DFT results

r²SCAN+rVV10 predicts that the Cu (100)/Ba2CaWO6 (001) interface has a shortest distance across of 2.05 Å and an interface dipole of 1.93 eV. r²SCAN+rVV10 predicts that the TiAlN2 (001) [rock salt (100)]/CdZnTe2 (001) [zincblende (100)] interface has a shortest distance across of 2.16 Å and an interface dipole of -2.32 eV. r²SCAN+rVV10 predicts that Fm-3m TbTe(100) on P21212 Pd7Se4(010) has a shortest distance across of 2.63 Å. r²SCAN+rVV10 gives the MgCu2 (100)/GeSe (001) interface a shortest distance across of 2.28 Å and an interface dipole of -0.47 eV. r²SCAN+rVV10 predicts that the Zr5Si3 (10-10)/La2Hf2O7 (110) interface has a shortest distance across of 2.16 Å and an interface dipole of 1.48 eV. r²SCAN+rVV10 predicts that the VB2 (10-11)/Li3As (10-10) interface has a shortest distance across of 2.18 Å and an interface dipole of 2.62 eV. r²SCAN+rVV10 predicts that the NbB (001)/Dy2O3 (110) interface has a shortest distance across of 1.99 Å and an interface dipole of 1.51 eV. r²SCAN+rVV10 predicts that the VB (001)/AgLaOS (102) interface has a shortest distance across of 1.89 Å and an interface dipole of 1.10 eV.